First-principles data

Within r2SCAN, a free-standing (110) nanofilm (thickness 1.36 nm) of Ir (iridium) (Fm-3m) (10 monolayers, 300 K, transport along [1-10], projected onto atomic spheres) is found to have a share of the ballistic conductance (layer 1 from the top) of 13.8 %, a share of the ballistic conductance (layer 2 from the top) of 11.0 %, a share of the ballistic conductance (layer 3 from the top) of 7.6 %, a share of the ballistic conductance (layer 4 from the top) of 9.4 % and a share of the ballistic conductance (layer 5 from the top) of 8.2 %.
Within HISS, the vacancy-H pair (V_O–H_i) in c-indium oxide (total magnetic moment 1 μB for q = +2 and 0 μB for q = +1, metastable configuration at q = +2) (remark: one charge is never the lowest (negative U); the pair isn't bound at some charges; one vibration describes it poorly; such values missed their lab check) is found to have a Huang Rhys factor (charge +2, from the geometry of charge +1) of 27, an effective phonon energy (charge +2, along the +2/+1 configuration coordinate) of 98 meV and an effective phonon energy (charge +1, along the +2/+1 configuration coordinate) of 55 meV.
A Zn atom (bonded to 5 O at 1.95 to 2.30 Å) in amorphous Ga-Zn oxide (Ga:Zn = 1:5) (defect-free, quenched sample 2) was studied in LAK on r2SCAN geometries (remark: such values missed their lab check; a learned potential made the glass), where its quadrupole coupling C_Q of ⁶⁷Zn equals 16.9 MHz.
the As + Te system (two neutral atoms in free space) (lowest potential curve found, separated-atom asymptote set to zero) was studied in scalar-relativistic r2SCAN (remark: not checked against measurements), where its interaction energy (0.3 Å apart) equals 10209.4 eV, its interaction energy (0.35 Å apart) equals 6916.6 eV, its interaction energy (0.45 Å apart) equals 3430.6 eV, its interaction energy (0.5 Å apart) equals 2475.2 eV, its interaction energy (0.6 Å apart) equals 1396.1 eV and its interaction energy (0.7 Å apart) equals 838.3 eV.